According to LDA on r²SCAN+rVV10 geometries, a vacuum-separated HfO2 (101) slab containing 6 cation planes and constructed from the tetragonal structure (space group P42/nmc) (indexed on a 3.6 × 3.6 × 5.2 Å cell, with 2 H2O taken up on each face, doped with 1 Ti for Hf per 45 Å² cell, dopants in the middle layers) (remark: not checked against measurements) has an E_sol (from rutile TiO2, releasing m-HfO2) of 0.095 eV per Ti.